* TlTa2Se4 [#44]: r2SCAN with spin-orbit coupling r2SCAN average energy separation of spin-split bands at the Fermi level 161 meV
* Mg2PbP2 [P-3m1]: r2SCAN+rVV10 enthalpy of formation -0.53 eV atom⁻¹
* TiPN3 [C2/m]: r2SCAN magnetization M 0.00 μB per atom
* chalcopyrite silver gallium selenide: HSE06 calculated Eg (direct) 1.44 eV [measured: band gap = 1.8 eV (chalcopyrite, 298 K, direct)]
* Ca3InAs3 [Pnma]: r2SCAN magnetization M 0.00 μB per atom
* rhombohedral barium titanate [#160]: LDA magnetization M 0.00 μB per atom
* Li2Be2AsP [#129]: r2SCAN frequency shift per unit pressure of the highest Gamma-point phonon 6.97 cm⁻¹ per GPa, Grüneisen parameter γ of the highest Γ-point mode 0.67, Raman pressure coefficient ∂ω/∂p (highest-frequency Raman line) 9.62 cm⁻¹ per GPa, minimum Grüneisen parameter of zone-center modes above 50 cm⁻¹ 0.62, bulk modulus K under hydrostatic loading 60 GPa, highest Γ-point phonon frequency without LO–TO splitting 620 cm⁻¹
* strontium fluoroberyllate [#88]: r2SCAN volume per atom 12.2 Å^3/atom
* YSn3Sb4 [#221], wavelength: 532, thickness: 10: PBE, from the optical spectrum intraband plasma energy ħω_p 5.40 eV
* TlIn3I2Br2 [#25]: r2SCAN+rVV10, averaged at 300 K mean hole effective mass mh* 0.37 m_e
* ordered InSe0.5S0.5 [#160]: HSE06 calculated Eg (direct) 1.41 eV
* Sr3As14 [#14]: HSE06 calculated band gap Eg 1.63 eV